First-principles data

amorphous In-Ga-Zn oxide (In:Ga:Zn = 2:1:1), Zn atom (bonded to 4 O; 1.97 Å from the defect) at an O vacancy (charge 0; the missing O was bonded to 1 In, 1 Ga and 1 Zn; nearest metals Ga at 1.5 Å, In at 1.7 Å, Zn at 2.0 Å, Ga at 3.1 Å and Zn at 3.5 Å) / DFT (r2SCAN) (remark: not checked against measurements; a learned potential made the glass; with the core hole its sign may differ) / initial-state zinc 1s core-electron binding energy minus its mean value in the film without defects 0.71 eV / initial-state contribution to the Zn 1s binding energy shift, referenced to the same atom with no defect present 0.49 eV
diamond cubic Si (Fd-3m), As on Si's site next to Pt on Si's site, charge 0, spin 1/2, about Cs symmetry, nucleus: As with 3 Si at 2.37 to 2.38 Å and 1 Pt at 2.43 Å, part of the defect, 2.43 Å from the atom with the most spin / r²SCAN on HSE06 geometries / arsenic-75 quadrupolar coupling constant CQ -110 MHz / integrated spin magnetization in the atom's Voronoi volume 0.011 electrons